Simulation summary

## amorphous InGaZnO₄, O atom (bonded to 1 In, 2 Ga and 1 Zn; 3.49 Å from the defect) at interstitial H (charge -1; as H on metal; nearest metals Zn at 1.6 Å, In at 2.0 Å, Zn at 2.5 Å, Zn at 2.5 Å and Ga at 3.0 Å)
DFT (r2SCAN) results
remark: not checked against measurements; a learned potential made the glass; usually not the lowest form at this charge; without the cell's charged background, about 0.2 eV higher per unit of positive charge; with the core hole its sign may differ
initial-state O 1s binding-energy shift (relative to its element's mean in the defect-free film): -0.15 eV
initial-state O 1s binding-energy shift (relative to the same atom without the defect): -0.11 eV